Calculated properties

Crystal	Symmetry	Case	Method	Remark	Result
Be2Si2P3As	P1, no. 1	ordering with P1 symmetry, 58% of pairs unlike	MGGAC	-	direction-averaged hole mass mh (harmonic mean) 0.366 mₑ
ordered Sn0.5Si0.5O2	P312, no. 149	+3% (0001) biaxial strain, out-of-plane dimension fixed	DFT (PBEsol)	doubtful	direction-averaged hole mass mh (harmonic mean) 4.433 mₑ
MgScAlHfO6	R3, no. 146	lattice fixed to that of MgAlGaHfO6	r2SCAN+rVV10	-	direction-averaged hole mass mh (harmonic mean) 1.216 mₑ
Tl2Rb2TeSe	C2/c, no. 15	-	DFT (PBEsol)	-	direction-averaged hole mass mh (harmonic mean) 0.825 mₑ
Zn3InAlSe6	R3	+1.5% biaxial strain in the (0001) plane	MVS	-	direction-averaged hole mass mh (harmonic mean) 0.640 mₑ
Na2SrMnP2O8	P-3m1, no. 164	lattice fixed to that of Na2BaMnP2O8	DFT (r2SCAN)	doubtful	direction-averaged hole mass mh (harmonic mean) 3.199 mₑ
MgBi4O8	P-1, no. 2	-	DFT (PBEsol)	-	direction-averaged hole mass mh (harmonic mean) 1.139 mₑ; median photon energy of the optical transitions 4.208 eV
cinnabar (HgS)	P3221, no. 154	-	optPBE-vdW	-	direction-averaged hole mass mh (harmonic mean) 1.448 mₑ
Fr2PdH4	I4/mmm	-	DFT (PBEsol)	doubtful	direction-averaged hole mass mh (harmonic mean) 4.756 mₑ
Lu2Si2Se7	C2/m	-	DFT (r2SCAN)	-	direction-averaged hole mass mh (harmonic mean) 0.551 mₑ
Zn2PN3	Cmc21, no. 36	under uniaxial strain of -1.2% in the [100] direction	DFT (PBEsol)	-	direction-averaged hole mass mh (harmonic mean) 0.833 mₑ; energy relative to the unstrained structure 1.317 meV atom⁻¹; uniaxial tensile stress (negative in compression) -3.284 GPa
Kr	Fm-3m, no. 225	-	TASK	doubtful	direction-averaged hole mass mh (harmonic mean) 3.633 mₑ